Calculated properties

When the BH$_3$* → BH$_2$* + H* step on the (0001) facet of Ru precovered with 1.3 hfac per nm² (1.59 nm² cell, hfac: hexafluoroacetylacetonate) is calculated with harmonic transition-state theory on rev-vdW-DF2 (remark: this method missed its lab check on clean surfaces' barriers), the log10 k$_{fwd}$ (s⁻¹) at 200 °C is 10.9, the log10 k$_{fwd}$ (s⁻¹) at 300 °C is 11.4, the log10 k$_{fwd}$ (s⁻¹) at 400 °C is 11.7 and the log10 of the backward rate constant in site⁻¹ s⁻¹ at 300 °C and unit coverages is 11.5.
We ran harmonic transition-state theory on optB88-vdW//rev-vdW-DF2 on the reaction NH3* → NH2* + H* on Rh(111) precovered with 11.9 O per nm² (1.01 nm² cell) (remark: the same calculation in rev-vdW-DF2 missed its lab check on clean surfaces' barriers) and found that its log10 k$_{fwd}$ (s⁻¹) at 200 °C is -7.7, its log10 k$_{fwd}$ (s⁻¹) at 300 °C is -4.0, its log10 k$_{fwd}$ (s⁻¹) at 400 °C is -1.4, its log10 of the backward rate constant in site⁻¹ s⁻¹ at 300 °C and unit coverages is 9.4 and its log₁₀ of the reaction probability per gas-surface collision at 300 °C, without blocking by the layer is -8.0.
When the surface dissociation step H$_2$O* + * → OH* + H* on Hf/N-terminated HfN(100) is calculated with harmonic transition-state theory on rev-vdW-DF2 (remark: this method missed its lab check on barriers), the log10 k$_{fwd}$ (s⁻¹) at 200 °C is 9.2, the log10 k$_{fwd}$ (s⁻¹) at 300 °C is 9.6, the log10 k$_{fwd}$ (s⁻¹) at 400 °C is 9.9, the log10 of the backward rate constant in site⁻¹ s⁻¹ at 300 °C and unit coverages is -3.2 and the log10 of the reactive uptake coefficient per gas-surface collision at T = 300 °C is 0.0.
We ran harmonic transition-state theory on optB88-vdW//rev-vdW-DF2 on the elementary step RuF₅* → RuF₄* + F* on the Al termination of RuAl(100) at 22.3 nm⁻² Ru precoverage (simulation cell of 1.07 nm² in the surface plane) (remark: the same calculation in rev-vdW-DF2 missed its lab check on clean surfaces' barriers; the layer rearranges into a lower form than its reference; an adsorbed state may be short-lived; it may split as it lands; the layer has a lower arrangement that the search missed; counts from the reactant's rearranged layer; the layer is metastable; may be too fast, as any rise to the separated fragments isn't counted; further bonds break past the saddle) and found that its log10 k$_{fwd}$ (s⁻¹) at 200 °C is 4.3, its log10 k$_{fwd}$ (s⁻¹) at 300 °C is 5.8 and its log10 k$_{fwd}$ (s⁻¹) at 400 °C is 6.9.
We ran harmonic transition-state theory on rev-vdW-DF2 on the reaction dmap* → CH3N(CH3)CH2C(CH3)O* + H* on Al-terminated Ni2Al3(10-11) (dmap: 1-dimethylamino-2-propoxide) (remark: this method missed its lab check on barriers; the barrier may be too low, as DFT didn't follow the whole path) and found that its log10 k$_{fwd}$ (s⁻¹) at 200 °C is -1.5, its log10 k$_{fwd}$ (s⁻¹) at 300 °C is 1.1, its log10 k$_{fwd}$ (s⁻¹) at 400 °C is 3.0 and its log10 of the backward rate constant in site⁻¹ s⁻¹ at 300 °C and unit coverages is -0.5.
When the reaction IrCp(CO)2* → Ir(cyclo[CCHCHCHCH])(CO)2* + H* on Ir(211) precovered with 7.7 NH per nm² (periodic surface cell of 1.82 square nanometres) is calculated with harmonic transition-state theory on r²SCAN+rVV10//rev-vdW-DF2 (remark: the same calculation in rev-vdW-DF2 missed its lab check on clean surfaces' barriers; may be too fast, as any rise to the separated fragments isn't counted), the log10 k$_{fwd}$ (s⁻¹) at 200 °C is 7.4, the log10 k$_{fwd}$ (s⁻¹) at 300 °C is 8.3, the log10 k$_{fwd}$ (s⁻¹) at 400 °C is 9.0 and the log₁₀ of the reaction probability per gas-surface collision at 300 °C, without blocking by the layer is 0.0.
We ran harmonic transition-state theory on rev-vdW-DF2 on Al(CH$_3$)ClF(ads) → AlClF(ads) + CH$_3$(ads) on Al-terminated ZrAl3-type ZrAl$_3$(110) (remark: this method missed its lab check on barriers) and found that its log10 k$_{fwd}$ (s⁻¹) at 200 °C is 8.5, its log10 k$_{fwd}$ (s⁻¹) at 300 °C is 9.2, its log10 k$_{fwd}$ (s⁻¹) at 400 °C is 9.6, its log10 of the backward rate constant in site⁻¹ s⁻¹ at 300 °C and unit coverages is 12.2 and its log10 of the reactive uptake coefficient per gas-surface collision at T = 300 °C is 0.0.
We ran harmonic transition-state theory on RPBE//rev-vdW-DF2 on HCOOH* dissociation to COOH* and H* on the Mo(321) surface at a Cp precoverage of 2.4 nm⁻² (periodic surface cell of 1.67 square nanometres) (remark: the layer has a lower arrangement that the search missed; the barrier may be far too high, as the path may not begin at the reactant's lowest pose) and found that its log10 k$_{fwd}$ (s⁻¹) at 200 °C is 7.9, its log10 k$_{fwd}$ (s⁻¹) at 300 °C is 8.8, its log10 k$_{fwd}$ (s⁻¹) at 400 °C is 9.4 and its log10 of the backward rate constant in site⁻¹ s⁻¹ at 300 °C and unit coverages is 4.5.
When SiH$_3$CH$_3$* → CH$_3$* + SiH$_3$* on the Si-terminated (10$\bar{1}$1) surface of hexagonal MoSi$_2$ is calculated with harmonic transition-state theory on optB88-vdW//rev-vdW-DF2 (remark: the same calculation in rev-vdW-DF2 missed its lab check on barriers), the log10 k$_{fwd}$ (s⁻¹) at 200 °C is -7.9, the log10 k$_{fwd}$ (s⁻¹) at 300 °C is -4.5, the log10 k$_{fwd}$ (s⁻¹) at 400 °C is -2.2, the log10 of the backward rate constant in site⁻¹ s⁻¹ at 300 °C and unit coverages is -8.2 and the log10 of the reactive uptake coefficient per gas-surface collision at T = 300 °C is -16.1.
We ran harmonic transition-state theory on r²SCAN+rVV10//rev-vdW-DF2 on the reaction Co(tmeda)Cl2* → Co(CH3N(CH2)CH2CH2N(CH3)CH3)Cl2* + H* on Si-terminated CoSi2(111) precovered with 6.1 I per nm² (1.49 nm² cell, tmeda: tetramethylethylenediamine) (remark: the same calculation in rev-vdW-DF2 missed its lab check on clean surfaces' barriers; an adsorbed state may be short-lived; the layer rearranges into a higher form than its reference, and a lower one may exist; the search may have missed a lower arrangement of the layer; the barrier may be too low, as DFT didn't follow the whole path; may be too fast, as any rise to the separated fragments isn't counted) and found that its log10 k$_{fwd}$ (s⁻¹) at 200 °C is 8.2, its log10 k$_{fwd}$ (s⁻¹) at 300 °C is 9.0 and its log10 k$_{fwd}$ (s⁻¹) at 400 °C is 9.6.
When the reaction SiH3Cl* → SiH2Cl* + H* on Si-terminated MnP-type RhSi(011) (axes b < a < c) precovered with 4.4 CH2CHCH2 per nm² (1.58 nm² cell) is calculated with harmonic transition-state theory on RPBE//rev-vdW-DF2 (remark: an adsorbed state may be short-lived; the layer rearranges into a higher form than its reference, and a lower one may exist; DFT didn't follow the whole path; the reactant is unbound in this method, so this means little), the log10 k$_{fwd}$ (s⁻¹) at 200 °C is -3.0, the log10 k$_{fwd}$ (s⁻¹) at 300 °C is -0.5 and the log10 k$_{fwd}$ (s⁻¹) at 400 °C is 1.2.
We ran harmonic transition-state theory on r²SCAN+rVV10//rev-vdW-DF2 on the reaction NiCp(NO)* → Ni(Cp)* + NO* on Al/Ni-terminated NiAl(110) precovered with 12.8 Al per nm² (0.94 nm² cell) (remark: the same calculation in rev-vdW-DF2 missed its lab check on clean surfaces' barriers; the surface itself rearranges; may be too fast, as any rise to the separated fragments isn't counted) and found that its log10 k$_{fwd}$ (s⁻¹) at 200 °C is 3.8, its log10 k$_{fwd}$ (s⁻¹) at 300 °C is 5.3, its log10 k$_{fwd}$ (s⁻¹) at 400 °C is 6.3 and its log10 of the reactive uptake coefficient per gas-surface collision at T = 300 °C is 0.0.
We ran harmonic transition-state theory on optB88-vdW//rev-vdW-DF2 on the reaction AlCpI* → Al(Cp)* + I* on Al/Cu-terminated θ-CuAl2(101) (remark: the same calculation in rev-vdW-DF2 missed its lab check on barriers) and found that its log10 k$_{fwd}$ (s⁻¹) at 200 °C is 10.6, its log10 k$_{fwd}$ (s⁻¹) at 300 °C is 11.0, its log10 k$_{fwd}$ (s⁻¹) at 400 °C is 11.2 and its log10 of the backward rate constant in site⁻¹ s⁻¹ at 300 °C and unit coverages is 8.7.